DFT results

formula; space group; method; result
C7H7MgNO6; C2/c; HSE06; "calculated least direct gap 4.94 eV; calculated band gap with spin-orbit coupling 4.91 eV"
TlMn2In2Cl7; No. 12; r²SCAN+U+rVV10; "calculated least direct gap 3.40 eV; calculated band gap with spin-orbit coupling 3.27 eV"
FrZnBP2O8; No. 2; r2SCAN; "calculated least direct gap 5.66 eV; calculated band gap with spin-orbit coupling 5.58 eV; calculated least direct gap with spin-orbit coupling 5.66 eV"
FeSbO2F2; No. 15; HSE06; "calculated least direct gap 2.38 eV; calculated band gap with spin-orbit coupling 2.32 eV"
Na2Sc2ZrS6; No. 12; HSE06; "calculated least direct gap 2.97 eV; calculated band gap with spin-orbit coupling 2.37 eV"
Rb2AgAu3I8; C2/c; HSE06; "calculated least direct gap 1.15 eV; calculated band gap with spin-orbit coupling 1.11 eV; calculated least direct gap with spin-orbit coupling 1.11 eV"
FrRbS2; No. 44; r²SCAN+rVV10; "calculated least direct gap 2.04 eV; calculated band gap with spin-orbit coupling 1.76 eV; calculated least direct gap with spin-orbit coupling 1.99 eV"
ClO2F; Cc; HSE06; "calculated least direct gap 5.28 eV; calculated band gap with spin-orbit coupling 5.28 eV"
Na6WP4; No. 186; HSE06; "calculated least direct gap 1.91 eV; calculated band gap with spin-orbit coupling 1.80 eV; calculated least direct gap with spin-orbit coupling 1.86 eV"
La2Cu2O5; No. 2; r2SCAN; calculated least direct gap 0.78 eV
Tl2BiGaO4; No. 31; HSE06; "calculated least direct gap 2.38 eV; calculated band gap with spin-orbit coupling 2.09 eV; calculated least direct gap with spin-orbit coupling 2.32 eV"
Na2AlVF7; No. 74; HSE06; calculated least direct gap 3.48 eV
Pa2MoO6; No. 139; HSE06; "calculated least direct gap 0.74 eV; calculated band gap with spin-orbit coupling 0.60 eV; calculated least direct gap with spin-orbit coupling 0.76 eV"
RbK3Cu2As2; Pm; HSE06; "calculated least direct gap 1.89 eV; calculated band gap with spin-orbit coupling 1.80 eV"
Ba(C2H2O4)(C2O4)·2H2O; No. 15; HSE06; "calculated least direct gap 5.12 eV; calculated band gap with spin-orbit coupling 5.08 eV"
Ra3OsO6; I4/m; HSE06; calculated least direct gap 1.04 eV
Cs3MoS3; C2/m; r²SCAN+rVV10; calculated least direct gap 1.23 eV
NaAg2PtCl8; P2/m; HSE06; calculated least direct gap 0.39 eV
ordered MoSe1.5S0.5; No. 156; HSE06; "calculated least direct gap 1.50 eV; calculated band gap with spin-orbit coupling 1.20 eV"
KZnP; No. 194; HSE06; "calculated least direct gap 1.67 eV; calculated band gap with spin-orbit coupling 1.65 eV"
C3H8Cl4N2O2W; No. 14; r²SCAN+rVV10; "calculated least direct gap 1.32 eV; calculated band gap with spin-orbit coupling 1.27 eV"
Fe3Cm(BO3)4; No. 155; HSE06; "calculated least direct gap 3.74 eV; calculated band gap with spin-orbit coupling 3.55 eV"
Tl2LaPuS4; P2/m; HSE06; calculated least direct gap 2.57 eV
IrVSe4; No. 8; HSE06; "calculated least direct gap 0.65 eV; calculated band gap with spin-orbit coupling 0.49 eV; calculated least direct gap with spin-orbit coupling 0.60 eV"